compound  symmetry  case  method  minimum F-Ag distance [Å]  shortest distance from F to any Ag site of the undistorted host lattice [Å]
silver  Fm$\bar{3}$m  $\mathrm{F_{i}}$ defect, lowest-energy site, F coordinated by 6 Ag  DFT (r2SCAN)  2.33  2.05